Within r2SCAN, orthorhombic CoWSi (space group Pnma) is found to have a shear elastic modulus of 134 GPa, a Young's modulus of 346 GPa, a Poisson's coefficient ν of 0.29, a D<sub>calc</sub> of 12.1 g/cc, a bulk modulus −V(∂P/∂V) of 274 GPa and a universal anisotropy factor A<sub>U</sub> of 0.42.
Within r2SCAN, tetragonal ScK<sub>2</sub>Si<sub>4</sub>O<sub>10</sub>F (space group I4/m) is found to have a shear elastic modulus of 41.7 GPa, a Young's modulus of 106 GPa, a Poisson's coefficient ν of 0.27, a D<sub>calc</sub> of 2.68 g/cc, a bulk modulus −V(∂P/∂V) of 74.7 GPa and a universal anisotropy factor A<sub>U</sub> of 1.7.